Q: What does PBEsol + Boltzmann transport give for CaAg [Cmcm, #63] (remark: the same calculation in r2SCAN missed its lab check)?
A: The phonon-limited electrical resistivity along a at 673 K is 30.1 μΩ-cm, the ρph along the b axis at 673 K is 27.7 μΩ-cm, the ρc(673 K), phonon-limited is 14.4 μΩ-cm and the orientationally averaged phonon-limited resistivity at 673 K is 21.6 μΩ-cm.

Task: estimate the r2SCAN+rVV10 result for a short-circuited V(001)/PbTiO3(001)/V(001) capacitor with a tetragonal P4mm film (single-domain PbO-terminated slab, 17 cation layers thick, bcc V constrained to the slab's in-plane lattice, abrupt contacts) (remark: this method missed its lab check; the electrode is strained by up to 7.9%; carriers spilled into the film in r2SCAN+rVV10, so barriers and fields reflect a pinned band edge, not the interface; includes any change in the interface's bonding).
Answer: change in the interfacial barrier EC − EF on ferroelectric switching (P away from minus toward the electrode) -0.10 eV, n-type Schottky barrier shift for P away from the electrode relative to P toward it, rescaled to a thick ferroelectric layer -0.09 eV and effective interfacial screening length -0.004 Å